AM05 run on silica in P21, neutral O vacancy (V_O) (site 1 of 4), in the oxygen-rich limit, using a cell of 36 atoms (remark: doubtful: it includes the strain energy of another functional's geometry) finished: formation energy E_f = 4.7 eV
DFT (PBE) run on Al3 In2 P5 in Cm, neutral P vacancy (V_P) (site 4 of 5), 30-atom supercell, elemental reference states (remark: doubtful: it includes the strain energy of another functional's geometry) finished: formation energy E_f = 1.9 eV
DFT (PBEsol) run on Al5P3As2 in Cm, neutral P vacancy (site 3 of 3), 30-atom cell, from the pure elements finished: formation energy E_f = 4.0 eV
PET-OMat-S (machine-learned potential) run on C4 Nb3 Zr1 in R-3m, neutral C self-interstitial (C_i), 32-atom supercell, elemental reference states finished: formation energy E_f = 4.3 eV
DFT-LDA run on Al1 Ga1 In1 N3 in P3m1, neutral interstitial H atom (H_i), 24-atom supercell, elemental reference states (remark: doubtful: it includes the strain energy of another functional's geometry) finished: formation energy E_f = 1.6 eV
MACE-MPA-0 (machine-learned potential) run on BaB2S4 in Cc, neutral B interstitial, 28-atom cell, from the pure elements finished: formation energy E_f = 1.9 eV
PET-OMAD-S (machine-learned potential) run on Al1 In2 N3 in Imm2, neutral interstitial H atom (H_i), 30-atom supercell, elemental reference states finished: formation energy E_f = 0.6 eV
SevenNet-l3i5 (machine-learned potential) run on Al4 Cu1 Pt1 in R-3m, neutral Al vacancy (V_Al) (4-fold site), 24-atom supercell, elemental reference states (remark: doubtful: a label or description may not fit the structure that was computed) finished: formation energy E_f = 2.1 eV
DFT (PBE) run on K2NaCl3 in P-3m1, neutral Na vacancy, under -1.2% of biaxial strain in the (0001) plane ({111} on the underlying cubic axes), 24-atom cell, from the pure elements finished: formation energy E_f = 4.9 eV
DFT (PBE) run on Ge1 Sb2 Se4 in R-3m, neutral Sb self-interstitial (Sb_i), 28-atom supercell, elemental reference states (remark: doubtful: it includes the strain energy of another functional's geometry) finished: formation energy E_f = 2.5 eV
DFT (PBEsol) run on Ge1 Si9 in Cm, neutral Si vacancy (V_Si) (site 9 of 9), in the silicon-rich limit, using a cell of 30 atoms finished: formation energy E_f = 3.4 eV
PET-OMat-S (machine-learned potential) run on CuAu-ordered Ga2PAs in P-4m2, neutral Ga-on-As antisite (Ga_As), 32-atom supercell, elemental reference states finished: formation energy E_f = 2.0 eV
PET-OMat-S (machine-learned potential) run on zincblende indium nitride, neutral In vacancy (V_In), in the indium-rich limit, using a cell of 32 atoms finished: formation energy E_f = 6.1 eV
r2SCAN meta-GGA run on C1 Hf2 N1 in P-3m1, neutral N-on-C antisite (N_C), 36-atom supercell, elemental reference states finished: formation energy E_f = -2.2 eV
DFT (PBEsol) run on Hf1 Mo1 N2 in P-6m2, neutral Hf-on-Mo antisite (Hf_Mo), 36-atom supercell, elemental reference states (remark: doubtful) finished: formation energy E_f = -4.1 eV
r2SCAN meta-GGA run on Hg1 Mg1 Se1 Te1 in R3m, neutral Se vacancy (V_Se), 28-atom supercell, elemental reference states (remark: doubtful: it includes the strain energy of another functional's geometry) finished: formation energy E_f = 2.4 eV
DFT (PBEsol) run on aluminum sulfide in R-3c, neutral Al vacancy (V_Al), in the sulfur-rich limit, using a cell of 30 atoms finished: formation energy E_f = 3.3 eV
DFT-LDA run on rutile (titanium dioxide), neutral O vacancy (V_O), in the oxygen-rich limit, using a cell of 24 atoms (remark: doubtful: it includes the strain energy of another functional's geometry) finished: formation energy E_f = 5.1 eV
DFT (PBEsol) run on Ga5 In1 P6 in P1, neutral Ga vacancy (V_Ga) (site 4 of 5), 24-atom supercell, elemental reference states (remark: doubtful: it includes the strain energy of another functional's geometry) finished: formation energy E_f = 4.2 eV
PBE+D4 run on Cl5 I1 Na6 in Cmmm, neutral interstitial Li atom (Li_i), 24-atom supercell, elemental reference states (remark: doubtful: it includes the strain energy of another functional's geometry) finished: formation energy E_f = 2.0 eV
PET-OMat-S (machine-learned potential) run on Hf3 N4 Ti1 in Pm-3m, neutral Hf-on-Ti antisite (Hf_Ti), 32-atom supercell, elemental reference states finished: formation energy E_f = -0.1 eV
PET-OMat-S (machine-learned potential) run on Al2 As1 P1 in Pm, neutral P vacancy (V_P) (site 1 of 3), 24-atom supercell, elemental reference states finished: formation energy E_f = 3.9 eV
r2SCAN meta-GGA run on Li2 Mg1 Pb1 in Fm-3m, neutral Li vacancy (V_Li), 32-atom supercell, elemental reference states (remark: doubtful) finished: formation energy E_f = 0.6 eV
PBE+D3(BJ) run on In4PAs2Sb in Pmm2, neutral P-on-Sb antisite, 32-atom cell, from the pure elements (remark: doubtful: it includes the strain energy of another functional's geometry) finished: formation energy E_f = 0.0 eV